Simulation summary

[r2SCAN+U+rVV10] Rb3FeCl5 in I422, #97 (remark: the magnetic order is undecided): magnetization M = 0.00 Bohr magnetons per atom
[r2SCAN meta-GGA] MnIrSi in Pnma, #62: magnetization M = 0.00 Bohr magnetons per atom
[r2SCAN+U] NaMgFe(SO4)3 in R3c, #161: magnetization M = 0.00 Bohr magnetons per atom
[r2SCAN meta-GGA] BaZn(CO3)2 in R3, #146: magnetization M = 0.00 Bohr magnetons per atom
[r2SCAN meta-GGA] Cs2SnP2 in Ibam, #72: magnetization M = 0.00 Bohr magnetons per atom
[HSE06 hybrid DFT] orthorhombic perovskite neodymium gallate (remark: 4f moments left out): magnetization M = 0.00 Bohr magnetons per atom
[r2SCAN+U] 1T-Li2NiO2: magnetization M = 0.00 Bohr magnetons per atom
[r2SCAN meta-GGA] Cd4ZnO5 in R3m, #160: magnetization M = 0.00 Bohr magnetons per atom